DFT results

| Formula | Space group | System | Functional | Mean distance to the nearest neighbour [Å] | Distance between the film's outermost nuclei [Å] | Shortest distance between two atoms [Å] |
|---|---|---|---|---|---|---|
| intermetallic LaAg2 | Imma | (1 1 0) surface plane, 4.0 Å thick film | PBEsol | 2.860 | 3.035 | 2.837 |
| body-centered cubic tungsten | - | (1 1 1) surface plane, 21.1 Å thick film | PBE | 2.682 | 19.66 | 2.497 |